DFT results

crystal, space group, system, functional, remark, result
alpha-Al2O3, R-3c, "C on Al's site next to Ge on Al's site, charge -1, spin 1/2, about C3 symmetry, nucleus: O with 4 Al at 1.89 to 2.00 Å, 2.67 Å from the atom with the most spin, mean of 3 alike", r²SCAN on HSE06 geometries, this charge is never the stable one, electric quadrupole interaction constant eQV_zz/h of O-17 2.03 MHz; ∫(ρ↑ − ρ↓) dV over the atom's Voronoi cell 0.051 electrons
cubic Y2O3, "Ia-3, cubic", "Al_Y–Hf_Y complex, charge 0, spin 1/2, on the Y site with 6 O at a mean 2.28 Å and the Y site with 6 O at a mean 2.28 Å, about C1 symmetry, nucleus: O with 4 Y at 2.23 to 2.31 Å, 4.09 Å from the atom with the most spin", HSE06, "the sign means little, as η is near 1", electric quadrupole interaction constant eQV_zz/h of O-17 -0.90 MHz; η_Q 0.93
monoclinic HfO2, -, "Mg_Hf–W_Hf complex, charge -2, spin 1, about C1 symmetry, nucleus: O with 1 W at 1.96 Å, 1 Hf at 1.99 Å and 1 Mg at 2.17 Å, 1.96 Å from the atom with the most spin", r²SCAN on HSE06 geometries, -, electric quadrupole interaction constant eQV_zz/h of O-17 -2.51 MHz; ∫(ρ↑ − ρ↓) dV over the atom's Voronoi cell 0.069 electrons
ordered Hf0.5Zr0.5O2, "Pc, monoclinic", "Al_Hf–Al_Zr complex, polar orthorhombic phase, Hf and Zr in alternate (001) planes, charge -1, spin 1/2, about C1 symmetry, nucleus: O with 2 Zr at 2.00 to 2.10 Å and 1 Hf at 2.03 Å, 2.83 Å from the atom with the most spin", r²SCAN on HSE06 geometries, "this charge is never the stable one; the sign means little, as η is near 1", electric quadrupole interaction constant eQV_zz/h of O-17 -1.16 MHz